DFT results

At the GGA-PBEsol level, MgCdHg2S4 (I-42m, No. 121) shows an average volume per atom of 25 Å3/atom.

According to PET-OMat-S (machine-learned potential), Y2SnN (P63/mmc, No. 194) has an average volume per atom of 21 Å3/atom.

According to r²SCAN, Hf4IrRh3As4 (P-43m, No. 215) has an average volume per atom of 18 Å3/atom.

According to PET-OMAD-S (machine-learned potential), ScNbP (Pnma, No. 62) has an average volume per atom of 17 Å3/atom.